a bilayer of SnSSe (S-Sn-Se from the bottom) in AbC AbC stacking, sites lettered from the bottom, anions in capitals by r²SCAN+rVV10 (remark: not checked against measurements) => VBM with respect to the top-side vacuum level (at 0.04 of the way from Γ to M) -6.158 eV, contribution of layer 1 from the bottom to the valence band maximum 99 %, contribution of layer 2 from the bottom to the valence band maximum 1 %, conduction band minimum at M relative to the top vacuum level -5.067 eV, layer-projected weight of the conduction band minimum (CBM) on layer 1 from the bottom 12 %, layer-projected weight of the conduction band minimum (CBM) on layer 2 from the bottom 88 %
α-In2Se3-structured GaInSe2Te monolayer ordered Se-Ga-Te-In-Se from its bottom face, reversed form, fourfold metal above, in the cell of the polar form with fourfold metal below by HSE06 on r²SCAN+rVV10 geometries (remark: not checked against measurements) => VBM with respect to the top-side vacuum level (at 0.13 of the way from Γ to M) -4.920 eV, conduction band minimum at Γ relative to the top vacuum level -4.147 eV
antiparallel bilayer of CdI2-structured ZnBr2 atop GaSe in the AbbA BaC stacking order, site letters run upward, cations lowercase and anions uppercase, layers constrained to equal in-plane lattice constants by optB86b-vdW (remark: not checked against measurements) => valence band edge referenced to the upper vacuum level -5.882 eV, E_CBM − E_vac (top side) -3.975 eV
bilayer of GaSe-type GaInS2 (S-Ga-In-S from the bottom) on ZrS2 in AbC AbbA stacking, site letters run upward, cations lowercase and anions uppercase, layers constrained to equal in-plane lattice constants by rev-vdW-DF2 (remark: not checked against measurements) => valence band edge referenced to the upper vacuum level -6.678 eV, E_CBM − E_vac (top side) -5.815 eV
6-layer WS2 film with layer sequence AbA CaC AbA BcB CaC AbA, stacking listed bottom to top, anions in uppercase by optB86b-vdW (remark: not checked against measurements) => valence band edge referenced to the upper vacuum level -5.418 eV, E_CBM − E_vac (top side) -4.390 eV
bilayer of PtSSe (S-Pt-Se from the bottom) on PtSe2 in AbC BaC stacking, site letters run upward, cations lowercase and anions uppercase, layers constrained to equal in-plane lattice constants by LDA (remark: not checked against measurements) => valence band edge referenced to the upper vacuum level -4.934 eV, E_CBM − E_vac (top side) -4.494 eV
an antiparallel bilayer of GaSe-type AlTe in AbbA BaaB stacking, sites lettered from the bottom, anions in capitals by optB86b-vdW (remark: not checked against measurements) => valence band edge referenced to the upper vacuum level -5.204 eV, E_CBM − E_vac (top side) -3.787 eV
a bilayer of ZrSSe (S-Zr-Se from the bottom) on PtSe2 in AbC AbC stacking, sites lettered from the bottom, anions in capitals, strained to a common lattice by optB86b-vdW (remark: not checked against measurements) => valence band edge referenced to the upper vacuum level -5.780 eV, E_CBM − E_vac (top side) -5.356 eV
5-layer stack of InSe in AbbA CaaC AbbA BccB CaaC stacking, stacking listed bottom to top, anions in uppercase by LDA (remark: not checked against measurements) => valence band edge referenced to the upper vacuum level -5.509 eV, E_CBM − E_vac (top side) -4.912 eV